Computed values

With TM, we obtain for AgCaTeCl [R3̄m] (remark: doubtful: it includes the strain energy of another functional's geometry) an enthalpy of formation of -1.3 eV per atom.

Calculations on NiV2O6 [C2/m] with DFT-PBEsol (remark: without LO-TO splitting) yield a highest-frequency Γ mode without LO–TO splitting of 962 1/cm.

With BEEF-vdW, we obtain for AuNi₂Y₃ [P4/mmm] a N(E) within ~0.2 eV of E_F of 0.769 states/eV per atom.

With PBEsol+D3(BJ), we obtain for Sr2AgP [R-3m] an enthalpy of formation of -0.6 eV per atom.

Calculations on Th₂NAsO [P3m1] (+1% equibiaxial strain in (0001)) with DFT-PBEsol yield a lowest ω_opt(Γ) (< 0 if imaginary) of 92.00 1/cm.

Calculations on Cu₂PdCoN [P4/mmm] ((001) in-plane biaxial strain of -4.5%, no out-of-plane cell relaxation) with DFT (r2SCAN) yield an average nearest-neighbour interatomic distance of 2.009 Å, a distance from nitrogen to the closest atom in its first coordination shell of 1.843 Å and a maximum first-shell bond length around nitrogen of 1.868 Å.

Calculations on PtCaH₂ [R3̄m] with PET-MAD-S 1.6 (machine-learned potential) yield a K_0 of 56 GPa.

Calculations on Al₃Cu₄Ti [I4/mmm] with r2SCAN-L yield a N(E) within ~0.2 eV of E_F of 0.547 states/eV per atom.